First-principles data

Formula; Functional; Work of separation per unit area [J/m²]; Shortest interatomic distance across the interface [Å]; Interface dipole Δ [eV]
MgB₇(001) [Imma] on top of WSe₂(0001) [P6₃/mmc]; r2SCAN+rVV10; 0.448; 2.74; -0.215
ZnSe(110) [F4̄3m] on top of GaP(110) [F4̄3m]; r2SCAN+rVV10; 1.56; 2.30; -0.0756